Formula & Case & Functional & Remark & Lower limit of log10 of the uptake rate on Cu(111) over that on fluorinated Si3N4 (150 °C) & Lower limit of log10 of the uptake rate on Cu(111) over that on fluorinated Si3N4 (250 °C) & Lower limit of log10 of the uptake rate on Cu(111) over that on fluorinated Si3N4 (350 °C) & Upper limit of log10 of the uptake rate on Cu(111) over that on fluorinated Si3N4 (150 °C) & Upper limit of log10 of the uptake rate on Cu(111) over that on fluorinated Si3N4 (250 °C) & Upper limit of log10 of the uptake rate on Cu(111) over that on fluorinated Si3N4 (350 °C) \\
\hline
bare Cu(111) versus amorphous Si3N4 with 4.3 F and 4.3 NH per nm² & initial uptake of HfCl4 with no inhibitor, precursor at 10 Pa & transition-state theory on rev-vdW-DF2//r2SCAN+rVV10 (no better than guessing on published processes) & this method missed its lab check on sticking probabilities; first steps on ideal surfaces, not a film's selectivity; one patch of a glass that a learned potential made; the limits are for a further step that takes 1 s or no time; the slab has a lower form; this approach missed its lab check on selectivity & -1.5 & -3.6 & -5.0 & 7.3 & 6.6 & 6.0 \\